First-principles data

SOGGA run on calcium selenate (space group Cmce), vanadium dopant on a Se site, 1/4 substitution finished: net μ_spin per cell = 1 μ_B, largest local magnetic moment (spin contribution) = 0.197 μ_B
r²SCAN+D3(BJ)-ATM run on YInO3 (space group P63cm), Ru substituting for In, 1 in 6 finished: net μ_spin per cell = 3 μ_B
optB86b-vdW run on wurtzite-derived zinc silicon nitride, Pt dopant on a Zn site (Pt_{Zn}), 1/8 substitution finished: net μ_spin per cell = 1.999 μ_B, largest local magnetic moment (spin contribution) = 1.023 μ_B
PBEsol run on gallium vanadium oxide Ga4VO8 (space group C2/m), Co dopant on a Ga site (Co_{Ga}) (4-fold site), 1/8 substitution (remark: doubtful: the moment doesn't fit the electron count, so bands are partly filled on this k-mesh) finished: net μ_spin per cell = 4.5 μ_B, largest local magnetic moment (spin contribution) = 2.410 μ_B
PBEsol run on Rb5AgAs2 (space group R-3m), Sn substituting for As, 1 in 8 finished: net μ_spin per cell = 1 μ_B, largest local magnetic moment (spin contribution) = 0.179 μ_B
r²SCAN run on RbMo3S3 (space group P63/m), Mn substituting for Mo, 16.7% Mn (remark: doubtful: the moment doesn't fit the electron count, so bands are partly filled on this k-mesh) finished: net μ_spin per cell = 1.333 μ_B, largest local magnetic moment (spin contribution) = 2.599 μ_B
EV93 run on hafnium vanadium oxide HfV2O6 (space group C2/m), Al dopant on a vanadium site (Al_{V}), 1/6 substitution finished: net μ_spin per cell = 3.997 μ_B, largest local magnetic moment (spin contribution) = 0.976 μ_B
BEEF-vdW run on In2Ga4AsSb5 (space group P3m1), Sn dopant on a Sb site (Sn_{Sb}) (site 3 of 5), 1/15 substitution (remark: doubtful: the moment doesn't fit the electron count, so bands are partly filled on this k-mesh) finished: net μ_spin per cell = 0.701 μ_B, largest local magnetic moment (spin contribution) = 0.090 μ_B